We ran DFT-HSE06 on EuF8KPd2 in #97 and found that its calculated lowest direct bandgap is 1.85 eV.